First-principles data

compound, space group, method, cell volume per atom [Å³ per atom]
cubic Hf₂Ti₃Co₈In₃, #221, DFT (r2SCAN), 14.4
monoclinic CuGaO₃, #15, DFT (r2SCAN), 10.9